Calculations on Hg6MgTe7 (R3m) (under uniaxial strain of +1.6% in the [0001] direction, other dimensions fixed) with r2SCAN yield a min. optical phonon freq. at Γ (imag. as negative) of 13.26 1/cm.
Calculations on InRb2CsBr3Cl (Pm) (biaxially strained by +1.6% in the (001) plane, cell otherwise fixed) with sX-LDA yield a computed direct gap Eg,dir of 3.732 eV.
Calculations on Bi2BaS4 (R-3m) with LDA yield a min. optical phonon freq. at Γ (imag. as negative) of 35.02 1/cm.
With PBEsol, we obtain for HgP2 (C2/m) a density of electronic states g(E) within roughly 0.2 eV on either side of the Fermi level of 0.342 states/eV per atom and a Fermi-surface average of vF of 8.170 10⁵ m/s.
With WC, we obtain for Cu5Co (Cmmm) a density of electronic states g(E) within roughly 0.2 eV on either side of the Fermi level of 0.844 states/eV per atom, an electron spin polarization in an energy window around EF of -64.04 % and a maximum atom-resolved spin moment of 1.337 Bohr magnetons.
Calculations on RhGeO4 (Cmmm) (uniaxially strained by +2% along [010]) with PBEsol (remark: without LO-TO splitting) yield a highest optical phonon frequency at Γ of 756 1/cm.
Calculations on Au2AgZn (P4/mmm) with PBEsol yield a Debye temperature from elastic constants of 175.1 K.
With LDA, we obtain for Zn2Mg4S4TeSe (Cm) an atomic volume of 23 A^3/atom.
With MACE-MPA-0 (machine-learned potential), we obtain for GaAlY6N2 (Fm-3m) an atomic volume of 22 A^3/atom.
Calculations on Sr4AsBiO (I4mm) (in the Sr4PBiO lattice) with r²SCAN+D3(BJ) yield an orientationally averaged electronic relative permittivity εr,∞ of 7.349 and a direction-averaged n(0) of 2.711.
With DD-r²SCANH, we obtain for CdSiAs2 (I-42d) (in the ZnSiAs2 lattice) a computed direct gap Eg,dir of 1.929 eV. As measured, unstrained CdSiAs2 (chalcopyrite, I-42d) has a band gap of 1.55 eV (at Γ).
With LMBJ, we obtain for TlInF2 (Imma) a reciprocal of the direction-averaged inverse hole effective mass of 0.844 m_e.
Calculations on Ag4Si (Im-3m) with PET-MAD-S 1.6 (machine-learned potential) yield an E_form of 0.2 eV per atom.
Calculations on Ca2Cu2PAs (P-6m2) (+0.8% uniaxial strain along [1-100]) with r2SCAN yield a strain energy of 0.593 meV atom⁻¹ and a uniaxial tensile stress (negative in compression) of 1.302 GPa.
Calculations on Zr2SSe2Te (Pm) with HSE06+D3(BJ) yield an atomic volume of 25 A^3/atom.
Calculations on Al2VTi (I4/mmm) with r2SCAN yield a min. optical phonon freq. at Γ (imag. as negative) of 165.2 1/cm, a ρph(300 K) in the ab plane of 18.27 μΩ-cm, a phonon contribution to the c-axis resistivity at 300 K of 20.79 μΩ-cm, an electron-phonon coupling parameter of 0.336 and an electronic MFP λe (T = 300 K) of 7.087 nm.
With HISS, we obtain for ZrGeSb (P4/nmm) (uniaxially strained by +1% along [001]) an atomic volume of 21 A^3/atom.
With PET-OMAD-S (machine-learned potential), we obtain for Ga2TiMg (P4/mmm) (uniaxially strained by +0.8% along [001]) (remark: without LO-TO splitting) a highest optical phonon frequency at Γ of 310 1/cm.
Calculations on Al5Cu (Pmmm) with MACE-MPA-0 (machine-learned potential) (remark: without LO-TO splitting) yield a highest optical phonon frequency at Γ of 286 1/cm.
With r2SCAN, we obtain for KClF6 (R-3) (+2.25% uniaxial strain along [11-20]) a computed direct gap Eg,dir of 3.564 eV.
With PBEsol, we obtain for Pt3NiTa6 (Amm2) (remark: doubtful: it relaxed to a cell whose proportions differ from the given one's by over 8%) an E_form of -0.4 eV per atom.
Calculations on SnGaAg2Sr (Imm2) with PBEsol yield a longitudinal sound speed in the polycrystalline material of 3.608 km s⁻¹, a polycrystalline transverse sound velocity of 1.803 km s⁻¹ and a Debye temperature from elastic constants of 212.6 K.
With HSE06, we obtain for Ni3CaB (P4mm) (remark: without LO-TO splitting) a highest optical phonon frequency at Γ of 494 1/cm.
Calculations on V3Ti2C4 (C2/m) with PET-OMAD-S (machine-learned potential) yield a min. optical phonon freq. at Γ (imag. as negative) of 201.7 1/cm.